Computed values

β-silicon nitride, Tc_Si, M_tot = 0 μ_B at q = -1, M_tot = 1 μ_B at q = -2 by HSE → configuration-coordinate difference ΔQ between the q = -1 and q = -2 equilibrium geometries 2.31 amu^½ Å, maximum displacement of any atom between the q = -1 and q = -2 geometries 0.22 Å
reaction Ir(C2H4)2(Cp)* → Ir(C2H4)2* + (Cp)* on Ir(111) precovered with 3.7 NH per nm², cell cross-section 1.61 nm^2 by harmonic transition-state theory on rev-vdW-DF2 (remark: this method missed its lab check on clean surfaces' barriers; the layer has a lower arrangement that the search missed; the search may have missed a lower arrangement of the layer; a lower path, on which other bonds change too, may exist; the saddle is mainly another motion than the bond's breaking; may be too fast, as any rise to the separated fragments isn't counted) → 200 °C forward rate constant, log10(k/s⁻¹) -4.1, 300 °C forward rate constant, log10(k/s⁻¹) -1.2, 400 °C forward rate constant, log10(k/s⁻¹) 0.9, base-10 logarithm of the reaction probability per incident gas molecule at 300 °C, if not blocked by the layer -11.1
hydroxyl-covered (0001) face of alpha-Al2O3 with 15.3 bridged OH groups/nm², band of the O-H stretch of hydrogen-bonded OH bonded to two Al (the higher in wavenumber of 2 such; 3 modes per cell) at the reacting site after the step O-H* + Si(nPr)Cl3 → O-Si(nPr)Cl2* + HCl, supercell cross-section 1.4 nm² by r2SCAN+rVV10 (remark: such values missed their lab check in r2SCAN+rVV10; the product may have lower forms) → intensity-weighted mean harmonic frequency 3751 cm-1, harmonic wavenumber with deuterium substituted for hydrogen 2730 cm-1
amorphous In-Ga-Zn oxide (In:Ga:Zn = 2:1:3), O atom (bonded to 4 Zn; 3.42 Å from the defect) at an O vacancy (charge +2; the missing O was bonded to 2 In and 2 Zn; nearest metals In at 2.3 Å, In at 2.6 Å, Zn at 2.7 Å, Zn at 3.0 Å and Zn at 3.1 Å) by r²SCAN (remark: such values missed their lab check; a learned potential made the glass) → C_Q(¹⁷O) -2.29 MHz, ηQ 0.52